Calculated properties

RbC3 (P-3m1) / r2SCAN / magnetic moment per atom: 0.00 μB per atom